Calculated properties

## amorphous InGaZnO4 of low density (5.24 g/cm³), Ga atom (neighbours O at 1.82, 1.83, 1.87 and 1.97 Å; nearest metal Ga at 2.98 Å; 4.3 Å from the defect) at an O vacancy (charge +1; the missing O was bonded to 1 In and 3 Zn; nearest metals In at 1.9 Å, Zn at 2.3 Å, Zn at 2.3 Å, Zn at 2.5 Å and Ga at 3.8 Å)
HSE06 on r²SCAN geometries results
remark: a learned potential made the glass; this form is never the stable one in HSE06
s-orbital spin population in the atom's PAW sphere: 0.003 electrons
on-site p spin magnetisation within the PAW radius: 0.001 electrons
d spin density integrated over the atom's PAW sphere: 0.001 electrons